Crystal  Space group  System  Functional  Result
Ag2CuSn  Pmm2  +1% uniaxial strain along [010]  DFT-PBEsol  density of states within about 0.2 eV of the Fermi level 0.259 states/eV per atom; energy relative to the unstrained cell 0.453 meV/atom; uniaxial stress, positive in tension 0.727 GPa
GeF2  P2_12_12_1  -1.5% biaxial strain in the (100) plane  DFT (LDA)  computed band gap 3.97 eV